{"formula": "O4 Rh1 Ta1 (0 0 1)", "sg": "P2/c, #13", "case": "d_slab = 5.1 Å", "xc": "BEEF-vdW", "calculated energy band gap [eV]": 0.24}